vdW-DF gives a neutral N self-interstitial (Nᵢ) in Al₆P₅N in P31m, trigonal (supercell of 36 atoms) a M_tot per cell of 1 μ_B and a maximum spin magnetic moment on a single atom of 0.569 μ_B.
SevenNet-l3i5 (machine-learned potential) gives a freestanding sheet of SnGePI in Pmn2₁, orthorhombic (1L) (remark: doubtful: it includes the strain energy of another functional's geometry) an E_f of -0.17 eV per atom.
HSEsol predicts that the cubic magnesium germanide(311) surface (t_film = 17.3 Å) has a VBM depth below vacuum of 4.02 eV.
PBE+D3(BJ) gives a freestanding sheet of ScSbSTe₂ in R3m, rhombohedral (3 layers thick) a cleavage energy E_cl of 0.89 J/m2.
PBE predicts that the GeSiO₄(001) surface in P4̄2₁m, tetragonal (t_film = 16.7 Å) has a VBM depth below vacuum of 6.34 eV.
PBE gives Pb substituting for Ga in GaP in P3m1 (1 in 18) (remark: doubtful) a M_tot per cell of 0.500 μ_B and a maximum spin magnetic moment on a single atom of 0.042 μ_B.
SevenNet-0 (machine-learned potential) predicts that the (112̄0) surface of cadmium zinc oxide CdZnO₂ in P3m1, trigonal (t_film = 8.4 Å) has a γ_surf of 0.58 J/m2.
PBE+D3(BJ) predicts that a sheet of BiVP2Br2 in Pm (1 layer) has an E_f of -0.15 eV per atom.
PBE gives a sheet of GeSnI4 a VBM depth below vacuum of 5.82 eV.
PBEsol gives a neutral Sr vacancy (VSr) in strontium zirconium ruthenium oxide Sr₂ZrRuO₆ in I4/m, tetragonal (supercell of 30 atoms) an average nearest-neighbor outward relaxation at the defect site of 0.055 angstrom and a maximum host-atom displacement of 0.253 angstrom.
PBE gives a neutral Ga interstitial in Ga in Cmce (32-atom cell, from the pure elements) (remark: doubtful) a formation enthalpy of 0.95 eV.
Experimentally, LiTaO3 (hexagonal, R3c) has a formation enthalpy of -1419.2 kJ/mol, or -2.9418 eV/atom (298 K). revPBE gives lithium tantalate in C2/m, monoclinic an E_f of -2.61 eV per atom.
PBE predicts that In₄AlSb₂As₃ in C2, monoclinic has a D_calc of 5.134 g/cm³, an average nearest-neighbor distance of 2.631 angstrom, a unit-cell parameter a of 13.98 angstrom, a b of 6.289 angstrom, a c lattice constant of 9.891 angstrom and a β (conventional cell) of 134.8 degrees.
r²SCAN+D3(BJ) gives WPtTe4 in P21/m an average bond length from Pt to its 8 closest atoms of 2.936 angstrom.
AM05 gives a freestanding sheet of hafnium molybdenum sulfide HfMo₂S₆ a N(E) within ~0.4 eV of E_F of 0.461 states/eV per atom and a highest phonon frequency at q = 0 for the cell used in the calculation of 396.4 cm-1.
PBE predicts that a neutral Hf vacancy (VHf) in rock-salt hafnium nitride in Fm3̄m, cubic (32-site supercell, μ_N at the N-rich limit) (remark: doubtful: it includes the strain energy of another functional's geometry) has a formation enthalpy of -1.68 eV.